Task: estimate the HSE06 result for GaAlB3N5 (space group R3m) (at 20 GPa).
Answer: volumetric change -6.119 %

Task: estimate the r²SCAN+rVV10 result for stannic selenide (space group R-3m) (at 3 GPa).
Answer: volumetric change -8.044 %

Q: What does HSE06+D3 give for SiF4 (space group I-43m) (at 6 GPa) (remark: doubtful: two programs disagree under rVV10)?
A: The volumetric change is -24.75 %.

Q: What does r2SCAN give for MgZn2O3 (space group I-4m2) (at 10 GPa)?
A: The volumetric change is -5.997 %.

Task: estimate the r2SCAN result for ZrGaAl2 (space group I4/mmm) (at 5 GPa).
Answer: volumetric change -4.079 %

Q: What does r2SCAN give for Mg5CdPt4Au2 (space group I4/mmm) (at 10 GPa)?
A: The volumetric change is -6.726 %.

Q: What does HSE06 give for CaIn2SnO6 (space group R3) (at 6 GPa)?
A: The volumetric change is -3.485 %.

Q: What does r2SCAN give for magnesium metasilicate (space group R3c) (at 3 GPa)?
A: The volumetric change is -1.192 %.

Task: estimate the r2SCAN result for Li2YO6I (space group R-3) (at 8 GPa).
Answer: volumetric change -5.927 %

Task: estimate the r2SCAN result for GaAsS4 (space group I-4) (at 3 GPa).
Answer: volumetric change -10.54 %

Q: What does r2SCAN give for rocksaline MgMoN2 (at 6 GPa)?
A: The volumetric change is -2.131 %.

Q: What does r2SCAN give for chalcopyrite zinc silicon nitride (at 10 GPa)?
A: The volumetric change is -4.097 %.

Task: estimate the HSE06 result for Cs2SrF4 (space group I4/mmm) (at 2 GPa).
Answer: volumetric change -5.441 %

Task: estimate the r²SCAN+rVV10 result for β-krypton(II) fluoride (space group P4_2/mnm) (at 1.5 GPa) (remark: doubtful).
Answer: volumetric change -6.628 %

Task: estimate the r2SCAN result for CaAl2B2O7 (space group R32) (at 2 GPa).
Answer: volumetric change -1.786 %

Q: What does HSE06 give for BSi2P (space group I-42d) (at 6 GPa)?
A: The volumetric change is -4.207 %.

Q: What does HSE06 give for stannite copper cadmium tin sulphide (space group I-42m) (at 6 GPa)?
A: The volumetric change is -7.248 %.

Q: What does r2SCAN give for ordered BeS0.5Se0.5 (space group P-4m2) (at 4 GPa)?
A: The volumetric change is -4.107 %.

Q: What does r2SCAN give for Ta5W (space group P-3m1) (at 8 GPa)?
A: The volumetric change is -3.374 %.

Q: What does PBEsol give for RbYIn2F6 (space group R3) (at 3 GPa)?
A: The volumetric change is -14.40 %.

Q: What does r2SCAN give for HfSiC2 (space group P6_3mc) (at 10 GPa)?
A: The volumetric change is -5.028 %.

Q: What does r2SCAN give for InAl2BN4 (space group P-42m) (at 10 GPa)?
A: The volumetric change is -4.164 %.

Task: estimate the r2SCAN result for Rh4Ni (space group I4/m) (at 10 GPa).
Answer: volumetric change -3.344 %

Q: What does r2SCAN give for Al8NP7 (space group P-4m2) (at 3 GPa)?
A: The volumetric change is -2.827 %.

Task: estimate the r²SCAN+D3(BJ) result for Ga2TeS (space group R3m) (at 1 GPa).
Answer: volumetric change -3.167 %

Task: estimate the HSE06 result for SrBi2HfO6 (space group R3) (at 3 GPa).
Answer: volumetric change -5.538 %

Q: What does r2SCAN give for ordered In0.25Al0.75P (space group P-4m2) (at 0.5 GPa)?
A: The volumetric change is -0.578 %.

Task: estimate the r2SCAN result for ordered Sn0.375Si0.625 (space group R3m) (at 2 GPa).
Answer: volumetric change -2.685 %

Task: estimate the r2SCAN result for InGaAl2N4 (space group R-3m) (at 20 GPa).
Answer: volumetric change -6.861 %

Q: What does r2SCAN give for BeCdO2 (space group I-42d) (at 6 GPa)?
A: The volumetric change is -3.910 %.

Task: estimate the r2SCAN result for Hf2InC MAX phase (space group P63/mmc) (at 4 GPa).
Answer: volumetric change -2.682 %

Q: What does r2SCAN give for NbRuNiAl (space group I-4m2) (at 2 GPa)?
A: The volumetric change is -0.912 %.